Simulation summary

Task: estimate the scalar-relativistic r2SCAN result for a pair of neutral Ir and Pt atoms in vacuum (spin-polarized (unrestricted), lowest state found).
Answer: mean-square total spin ⟨S²⟩ at a distance of 1.6 Å 3.77, mean-square total spin ⟨S²⟩ at a distance of 1.8 Å 3.77, mean-square total spin ⟨S²⟩ at a distance of 2 Å 3.77 and mean-square total spin ⟨S²⟩ at a distance of 2.2 Å 3.81